Formula	Space group	System	Method	Remark	Result
Ti2C (titanium carbide)	Pnma	(100)-oriented surface, film thickness 19.8 Å	SevenNet-l3i5 (machine-learned potential)	-	surface formation energy 2.18 J/m²
intermetallic Ag2Zn3Ga2	C2/m	(100)-oriented surface, film thickness 4.3 Å	r²SCAN+SOC	doubtful: it includes the strain energy of another functional's geometry	surface formation energy 0.91 J/m²
intermetallic Au7Ag2	P-31m	(0001)-oriented surface, film thickness 14.2 Å	EAM (force field)	-	surface formation energy 1.04 J/m²
Zr2AuC (zirconium gold carbide)	Cmcm	(001)-oriented surface, film thickness 4.7 Å	DFT-r2SCAN	-	surface formation energy 1.59 J/m²
AlSiTe	R-3m	two-dimensional (2D) nanosheet, 2 monolayers	r²SCAN+rVV10	-	average nearest-neighbor distance 2.498 Å; vertical height h between the lowest and highest atoms 19.97 Å; average layer-to-layer distance 11.79 Å
intermetallic V5Cr4Ni	P4/mmm	(110)-oriented surface, film thickness 6.1 Å	DFT-r2SCAN	-	density of states N(E) averaged over approximately E_F ± 0.2 eV 1.215 states/eV per atom
Sr3Ga2O6 (strontium gallium oxide)	I4/mmm	(101)-oriented surface, film thickness 11.3 Å	DFT-HSE06	-	ionization energy 5.73 eV
Cs2LiIrBr6 (cesium lithium iridium bromide)	P-3m1	-	PET-OMAD-S (machine-learned potential)	-	bulk modulus 11 GPa